crystal  space group  system  theory  result  lab value
LiBiOSe  P4/nmm  -2.25% biaxial strain in the (001) plane, other dimensions held  hybrid DFT (HSE06)  calculated lowest direct band-gap energy E_dir 2.402 eV  -
YAlO3  R-3c, no. 167  +2.4% isotropic strain within the (0001) plane  hybrid DFT (HSE06)  calculated lowest direct band-gap energy E_dir 6.461 eV; strain energy Es 17.62 meV per atom; mean in-plane normal stress in the tension-positive convention 11.64 GPa  -
Sb2S3  P21/c, no. 14  -1.6% isotropic strain within the (010) plane  HLE17  calculated lowest direct band-gap energy E_dir 1.944 eV  unstrained Sb2S3 (Pnma): smallest direct gap 1.72 eV (single crystal, optical absorption)
CuAu-ordered CuAlSe2  P-4m2, no. 115  -  hybrid DFT (HSE06)  calculated lowest direct band-gap energy E_dir 1.922 eV  CuAlSe2 (chalcopyrite, I-42d): band gap 2.7 eV (direct)
zinc-blende CdS  F-43m  -1% uniaxial strain along [001]  hybrid DFT (HSE06)  calculated lowest direct band-gap energy E_dir 1.881 eV  unstrained CdS (sphalerite, F-43m): band gap 2.42 eV (298 K)
PbFCl-type SrFI  -  -  DFT-LDA  calculated lowest direct band-gap energy E_dir 4.140 eV  -
B3P2Sb  Imm2, no. 44  +3.6% uniaxial deformation along [100], cell otherwise fixed  hybrid DFT (HSE06)  calculated lowest direct band-gap energy E_dir 1.497 eV  -
SiGe  Pmma  at 3 GPa  N12-SX  calculated lowest direct band-gap energy E_dir 1.248 eV  -
CdHg3ZnS5  R3m  -  GW (G0W0@r²SCAN)  calculated lowest direct band-gap energy E_dir 0.727 eV  -
Ca2MgO3  Immm, no. 71  -  vdW-DF-cx  calculated lowest direct band-gap energy E_dir 4.213 eV  -
Ca2AgO6I  R3, no. 146  -  evGW0@r²SCAN  calculated lowest direct band-gap energy E_dir 3.914 eV  -
orthorhombic ZnSiN2  -  +1% isotropic strain within the (001) plane  HISS  calculated lowest direct band-gap energy E_dir 6.013 eV  -